{"formula": "gas-phase reaction Hf(CH3)2Cp2 + Si(OH)3(Si(OH)3) → Hf(Si(OH)3)(CH3)Cp2 + Si(OH)3(CH3)", "case": "second reactant: a molecular model of an oxygen vacancy, which is an Si-Si bond; surface modeled: silica", "xc": "ωB97X-D3(BJ)", "Hf-C distance (reacting bond in the first reactant) [Å]": 2.25, "Hf-C Mayer bond order (reacting bond in the first reactant)": 1.07, "Hirshfeld charge on the Hf in the first reactant [e]": 0.53, "Si-Si distance (reacting bond in the second reactant) [Å]": 2.32, "Si-Si Mayer bond order (reacting bond in the second reactant)": 0.88, "Hirshfeld charge on the Si at the reaction site in the second reactant [e]": 0.42}
{"formula": "gas-phase reaction Hf(MeCp)2(CH3)2 + cyclo[CH2SiH2CH2SiH2] → Hf(CH2SiH2CH2SiH2(cyclo[CHCHCHCHC(CH3)]))(MeCp)(CH3)2", "case": "second reactant: a molecular model of a carbosilane ring of two Si; surface modeled: a low-k organosilicate", "xc": "ωB97X-D3(BJ)", "Hf-C distance (broken bond, in the product) [Å]": 5.22, "Hf-C Mayer bond order (broken bond, in the product)": 0.00, "Hf-C distance (new bond in the product) [Å]": 2.23, "Hf-C Mayer bond order (new bond in the product)": 0.92, "Si-C distance (new bond in the product) [Å]": 1.90, "Si-C Mayer bond order (new bond in the product)": 0.93}